First-principles data

- Mg2CdZn3S6 in P3m1, trigonal, Mg_Zn (q = 0) center (site 1 of 3), supercell size: 36 atoms, reference: pure elements: DFT (LDA) formation enthalpy -1.31 eV
- MgIr2O4 in Fd-3m, neutral O vacancy, 28-atom cell, from the pure elements: DFT-PBEsol formation enthalpy 2.70 eV
- ordered Sn0.125Si0.875 in P-43m, cubic, Si_Sn (q = 0) center, Sn-rich case, periodic cell with 32 atoms: DFT-r2SCAN (remark: doubtful: it includes the strain energy of another functional's geometry) formation enthalpy -0.65 eV
- ordered Hf0.75Zr0.25O2 in P-4m2, tetragonal, Zr_i (q = 0) center, supercell size: 48 atoms, reference: pure elements: MACE-MPA-0 (machine-learned potential) formation enthalpy 2.63 eV
- TaMoS2Se2 in P-6m2, hexagonal, V_Mo (q = 0) center, supercell size: 24 atoms, reference: pure elements: optB88-vdW formation enthalpy 4.71 eV
- GeSi2C3 in P3m1, trigonal, V_Ge (q = 0) center, supercell size: 24 atoms, reference: pure elements: PET-OMat-S (machine-learned potential) formation enthalpy 6.05 eV
- InGaO3 in R3c, rhombohedral, V_Ga (q = 0) center, supercell size: 40 atoms, reference: pure elements: DFT (LDA) (remark: doubtful: it includes the strain energy of another functional's geometry) formation enthalpy 9.21 eV
- TiWAlC in P-3m1, neutral W vacancy, 32-atom cell, from the pure elements: DFT (LDA) formation enthalpy 1.13 eV
- CuAlNBr in I212121, neutral Cu vacancy, under +1.6% of biaxial strain in the (001) plane (on the ordered crystal's own axes), 32-atom cell, from the pure elements: DFT-PBEsol formation enthalpy 1.22 eV
- ZrSeTe in P3m1, trigonal, H_i (q = 0) center, supercell size: 27 atoms, reference: pure elements: r2SCAN+D3(BJ) formation enthalpy 0.71 eV
- ordered GaP0.25As0.75 in I-42m, tetragonal, V_As (q = 0) center (site 2 of 2), supercell size: 32 atoms, reference: pure elements: PBE+D3 (remark: doubtful: it includes the strain energy of another functional's geometry) formation enthalpy 3.21 eV
- Ge3N4 in I-43d, cubic, V_N (q = 0) center, Ge-rich case, periodic cell with 28 atoms: PBE+D3(BJ) (remark: doubtful: it includes the strain energy of another functional's geometry) formation enthalpy 2.36 eV
- Ag3IBr2 in P-3m1, neutral Ag interstitial, 24-atom cell, from the pure elements: DFT-PBE formation enthalpy 1.48 eV
- SrMgSe2 in R-3m, neutral Se vacancy, under -1.5% of biaxial strain in the (0001) plane ({111} on the underlying cubic axes), 28-atom cell, from the pure elements: DFT-PBEsol (remark: doubtful) formation enthalpy 4.22 eV
- ordered Sn0.1Si0.4Ge0.5 in Cm, monoclinic, V_Si (q = 0) center (site 3 of 4), supercell size: 30 atoms, reference: pure elements: DFT-PBE (remark: doubtful: it includes the strain energy of another functional's geometry) formation enthalpy 1.99 eV
- TaWS4 in P-6m2, neutral W vacancy, 24-atom cell, from the pure elements: PBE+rVV10L (remark: doubtful: it includes the strain energy of another functional's geometry) formation enthalpy 6.12 eV
- Zn4SnSiO8 in I-4, neutral Zn vacancy, 28-atom cell, from the pure elements: PET-OMat-S (machine-learned potential) formation enthalpy 5.97 eV
- ordered Na0.5Li0.5TaO2 in P-3m1, trigonal, Na_Ta (q = 0) center, -0.8% biaxial (0001) strain, 32-atom supercell, elemental reference states: DFT-r2SCAN (remark: doubtful: it includes the strain energy of another functional's geometry) formation enthalpy 2.62 eV
- rutile TiO2 in P42/mnm, tetragonal, V_Ti (q = 0) center, O-rich case, periodic cell with 24 atoms: DFT-PBE formation enthalpy 5.29 eV
- Ti2AlN MAX phase, V_Ti (q = 0) center, supercell size: 32 atoms, reference: pure elements: DFT-PBE (remark: doubtful: it includes the strain energy of another functional's geometry) formation enthalpy 3.48 eV
- BiSb3SeTe5 in Cm, monoclinic, V_Sb (q = 0) center (site 3 of 3), supercell size: 30 atoms, reference: pure elements: PBE+D3(BJ) formation enthalpy 2.01 eV
- zinc blende HfC, Hf_i (q = 0) center, Hf-rich case, periodic cell with 32 atoms: vdW-DF-cx (remark: doubtful: it includes the strain energy of another functional's geometry) formation enthalpy 2.70 eV
- GeSiO4 in Cmmm, neutral Ge vacancy, 24-atom cell, from the pure elements: DFT-PBEsol formation enthalpy 11.07 eV
- Ca3PI3 in Pm-3m, cubic, I_P (q = 0) center, supercell size: 28 atoms, reference: pure elements: MACE-MPA-0 (machine-learned potential) formation enthalpy -1.07 eV
- Ti2TaVSi4 in Pmm2, orthorhombic, Ta_V (q = 0) center, supercell size: 32 atoms, reference: pure elements: PET-OMat-S (machine-learned potential) formation enthalpy 0.11 eV
- P in Cmce, orthorhombic, P_i (q = 0) center, supercell size: 48 atoms, reference: pure elements: PBE+D4 (remark: doubtful: it includes the strain energy of another functional's geometry) formation enthalpy 2.16 eV
- alpha-BiFeO3, V_Bi (q = 0) center, supercell size: 30 atoms, reference: pure elements: r2SCAN+rVV10 (remark: doubtful: it includes the strain energy of another functional's geometry) formation enthalpy 5.40 eV
- ordered Hf0.5Ti0.5Si2 in P21/m, monoclinic, V_Si (q = 0) center (site 2 of 4), supercell size: 24 atoms, reference: pure elements: MACE-MPA-0 (machine-learned potential) formation enthalpy 1.78 eV
- NbWIr2O8 in Cmmm, neutral W-on-Ir antisite, 24-atom cell, from the pure elements: DFT-r2SCAN (remark: doubtful: it includes the strain energy of another functional's geometry) formation enthalpy -2.35 eV
- MgZnO2 in R3m, neutral O vacancy (next to 1 Mg and 3 Zn), 28-atom cell, from the pure elements: DFT-r2SCAN formation enthalpy 4.65 eV
- Ti2MnCo in Fm-3m, cubic, Mn_Co (q = 0) center, supercell size: 32 atoms, reference: pure elements: r2SCAN+rVV10 (remark: doubtful: it includes the strain energy of another functional's geometry) formation enthalpy 0.43 eV
- WMoN2 in P3m1, neutral W vacancy, 36-atom cell, from the pure elements: PET-OMAD-S (machine-learned potential) formation enthalpy 2.46 eV